Simulation summary

formula & case & theory & remark & result \\
\hline
cleavage of the Si-N bond in Si(NH$_{2}$)$_{2}$(OH)-NHSiH$_{3}$ (Si3N4 cluster model) by aqueous HF in the presence of acetic acid & 3 additional explicit water molecules, 1 M preassociated etchant, associative pathway & r²SCAN-D4/SMD//B3LYP-D4 & this method missed its lab check; in ωB97M-V/SMD it lies below a neighboring minimum, so is no barrier from that side & Gibbs free energy of the second transition state (H transfer) relative to the separated reactants at 25 °C -66.5 kJ/mol; ΔG‡ of TS4 (H transfer) measured from the separated reactants at 25 °C -76.3 kJ/mol \\
the aqueous cleavage of the Ge-O bond of GeH3-OH by F⁻ & 3 further explicit waters, etchant at 1 mol/L, associative path & DLPNO-CCSD(T)/CBS//B3LYP-D4 plus ωB97M-V/SMD solvation & this method missed its lab check; no saddle was found, so a constrained structure stands in for it; in ωB97M-V/SMD it lies below a neighboring minimum, so is no barrier from that side; a structure keeps a stray imaginary mode & free-energy change from the separated reactants to the second transition state (Ge–O bond scission accompanied by hydrogen transfer) at 25 °C 87.7 kJ/mol \\
aqueous cleavage of the Si-O bond of Si(OH)2-O in the ring Si(OH)2O(SiH2O)4 (a cluster model of SiO2) by HF with HCl & 3 additional explicit water molecules, 1 M preassociated etchant, associative pathway & ωB97M-V/C-PCM//B3LYP-D4 & this method missed its lab check; in ωB97M-V/SMD it lies below a neighboring minimum, so is no barrier from that side & Gibbs free energy of the second transition state (H transfer) relative to the separated reactants at 25 °C 39.3 kJ/mol \\
wet etching of the Si-N bond in SiF$_{2}$-NH of the ring cluster SiF$_{2}$NH(SiH$_{2}$NH)$_{3}$ (silicon nitride model) by HF and H$_{3}$O⁺ & 3 additional explicit water molecules, 1 M preassociated etchant, associative pathway & ωB97M-V/C-PCM//B3LYP-D4 & this method missed its lab check; in ωB97M-V/SMD it lies below a neighboring minimum, so is no barrier from that side & Gibbs free energy of the second transition state (H transfer) relative to the separated reactants at 25 °C -8.2 kJ/mol \\